MoVTaC2 (11-20) (space group R3m, rhombohedral), t_film = 6.0 Å / r²SCAN / density of states within about 0.2 eV of the Fermi level 0.658 states/eV per atom
MoNbN (100) (space group P4/nmm, tetragonal), t_film = 6.1 Å / GGA-PBEsol / density of states within about 0.2 eV of the Fermi level 0.674 states/eV per atom
CrIr2Rh (space group I4/mmm), (100) surface, 3.8 Å film / LDA / density of states within about 0.2 eV of the Fermi level 1.588 states/eV per atom
GaAg2Sr2 (100) (space group C2/c, monoclinic), t_film = 15.0 Å / GGA-PBEsol (remark: doubtful) / density of states within about 0.2 eV of the Fermi level 0.604 states/eV per atom
Al4GaAg2 (11-20) (space group R-3m, rhombohedral), t_film = 7.5 Å / r2SCAN+D3(BJ) (remark: doubtful) / density of states within about 0.2 eV of the Fermi level 0.298 states/eV per atom
In5AgSb (100) (space group I4mm, tetragonal), t_film = 8.2 Å / LDA (remark: doubtful: the cells may differ in a second way, such as a distortion that only some of them made, so their differences needn't come from the stated change) / density of states within about 0.2 eV of the Fermi level 0.488 states/eV per atom
Ag4Cu (space group R-3m), (0001) surface, 11.4 Å film / GGA-PBEsol / density of states within about 0.2 eV of the Fermi level 0.280 states/eV per atom
AuRhNb (space group I4mm, tetragonal) / HISS / density of states within about 0.2 eV of the Fermi level 0.452 states/eV per atom / mean Fermi velocity 4.575 10⁵ m/s
LiO3 (space group Imm2), (100) surface, 8.2 Å film / r2SCAN+rVV10 / density of states within about 0.2 eV of the Fermi level 0.403 states/eV per atom
Ga5RhZr3 (10-10) (space group P-62m, hexagonal), t_film = 22.9 Å / r²SCAN / density of states within about 0.2 eV of the Fermi level 0.332 states/eV per atom
CeTeCl, slab cut parallel to the (001) plane, thickness t ≈ 8 Å / r²SCAN / density of states within about 0.2 eV of the Fermi level 1.769 states/eV per atom / spin polarisation near the Fermi level 100 % / largest spin moment on one atom 1.013 μB
NbSiSe (space group P4/nmm, tetragonal), 2D sheet, 2 layers thick / LDA / density of states within about 0.2 eV of the Fermi level 0.439 states/eV per atom
PtSrAs (11-20) (space group P-6m2, hexagonal), t_film = 6.4 Å / GGA-PBEsol / density of states within about 0.2 eV of the Fermi level 0.887 states/eV per atom
Al2Sr (11-20) (space group P6/mmm, hexagonal), t_film = 11.6 Å / r²SCAN / density of states within about 0.2 eV of the Fermi level 0.717 states/eV per atom
Sc4InBiN2 (space group P-6m2) / r²SCAN / density of states within about 0.2 eV of the Fermi level 0.484 states/eV per atom
CoGdSi3 (100) (space group I4mm, tetragonal), t_film = 6.0 Å / GGA-PBEsol / density of states within about 0.2 eV of the Fermi level 0.501 states/eV per atom / spin polarisation near the Fermi level -3.76 % / largest spin moment on one atom 6.953 μB
Pt, slab cut parallel to the (111) plane, approx. thickness 9 Å, Pd instead of the outermost Pt / GGA-PBEsol / density of states within about 0.2 eV of the Fermi level 2.053 states/eV per atom
Al2SrH2 (space group P-3m1, trigonal) / LDA / density of states within about 0.2 eV of the Fermi level 0.057 states/eV per atom
CoPt2Cu (space group R-3m), (11-20) surface, 13.4 Å film / GGA-PBEsol / density of states within about 0.2 eV of the Fermi level 0.962 states/eV per atom / spin polarisation near the Fermi level -49.83 % / largest spin moment on one atom 2.068 μB
ScY2Mg, slab cut parallel to the (110) plane, approx. thickness 7 Å, Cd instead of the outermost Mg / mBEEF / density of states within about 0.2 eV of the Fermi level 1.517 states/eV per atom
CdAg2SiSe2Te2 (space group Fmm2, orthorhombic) / LDA / density of states within about 0.2 eV of the Fermi level 0.057 states/eV per atom
CuCoRu2 (11-20) (space group P-6m2, hexagonal), t_film = 6.5 Å / r²SCAN / density of states within about 0.2 eV of the Fermi level 1.000 states/eV per atom / spin polarisation near the Fermi level 2.10 % / largest spin moment on one atom 2.074 μB
Al2RhIr (110) (space group Fm-3m, cubic), t_film = 6.3 Å / r²SCAN (remark: doubtful) / density of states within about 0.2 eV of the Fermi level 0.443 states/eV per atom
Ni2Zr3Si4 (space group C2/m, monoclinic) / GGA-PBEsol / density of states within about 0.2 eV of the Fermi level 0.376 states/eV per atom / shear modulus (Hill average) 93.01 GPa / Young's modulus (Hill average) 235.6 GPa / Poisson's ratio (Hill average) 0.267 / longitudinal speed of sound in a polycrystal 6.891 km/s / transverse speed of sound in a polycrystal 3.886 km/s
Rh2NdB2C (100) (space group I4/mmm, tetragonal), t_film = 5.7 Å / vdW-DF2 / density of states within about 0.2 eV of the Fermi level 0.957 states/eV per atom / spin polarisation near the Fermi level 65.14 % / largest spin moment on one atom 3.156 μB
Rh2TaHf3 (110) (space group P4/mmm, tetragonal), t_film = 6.9 Å / GGA-PBEsol / density of states within about 0.2 eV of the Fermi level 1.014 states/eV per atom
Ti4ZnGeC2 (space group P-6m2) / GAM / density of states within about 0.2 eV of the Fermi level 0.484 states/eV per atom
CoPtNi3Al3 (space group P4mm), (110) surface, 6.0 Å film / GGA-PBEsol / density of states within about 0.2 eV of the Fermi level 0.805 states/eV per atom
V3Rh7, (100) film, about 13 Å thick ({110} on the underlying cubic axes), with Pt for the outermost Rh / r²SCAN / density of states within about 0.2 eV of the Fermi level 0.825 states/eV per atom
Pd2Cr3 (110) (space group I4/mmm, tetragonal), t_film = 5.9 Å / GGA-PBEsol (remark: doubtful) / density of states within about 0.2 eV of the Fermi level 1.024 states/eV per atom / spin polarisation near the Fermi level 15.88 % / largest spin moment on one atom 0.940 μB
Ni2TiSi6 (space group P-3m1, trigonal) / TM / density of states within about 0.2 eV of the Fermi level 0.390 states/eV per atom
RuMo (100) (space group C2, monoclinic), t_film = 7.0 Å / GGA-PBEsol / density of states within about 0.2 eV of the Fermi level 1.082 states/eV per atom